First-principles data

Compound	Space group	Functional	Remark	Result
SrSe2	I4/mmm	PET-MAD-S 1.6 (machine-learned potential)	-	volume per atom 30.5 Å3/atom
Mg2CdHgTe4	Cm	DFT-PBE	doubtful: it includes the strain energy of another functional's geometry	ΔH_f -0.57 eV/atom